Simulation summary

Formula; Case; Theory; Remark; Result
gas-phase ligand exchange Cu(P(CH3)3)(acac) + BH3 → CuH(P(CH3)3) + BH2OC(CH3)(CHC(CH3)(O)); acac: acetylacetonate; ωB97X-D3(BJ); -; "Cu-O distance (reacting bond in the first reactant) 1.99 Å; Cu-O Mayer bond order (reacting bond in the first reactant) 0.83; Hirshfeld charge on the Cu in the first reactant 0.29 e; B-H distance (reacting bond in the second reactant) 1.20 Å; B-H Mayer bond order (reacting bond in the second reactant) 0.98; Hirshfeld charge on the B in the second reactant 0.18 e"
clean Si0.5Ge0.5(100)-p(2×2) with buckled dimers; "surface Si atom (bonded to H, Si and 2 Ge; 0.5 Å below the adsorbate-free surface's top heavy atom) beside reacted AsH3 (split into AsH2 (on Si) and H (on Si)), adsorbate coverage of 0.82 per nm²"; r2SCAN+rVV10; "one random arrangement of the alloy; other products may be lower"; "bond length Si-H 1.49 Å; bond length Si-Si 2.35 Å; shortest bond length Si-Ge 2.40 Å; longest bond length Si-Ge 2.44 Å"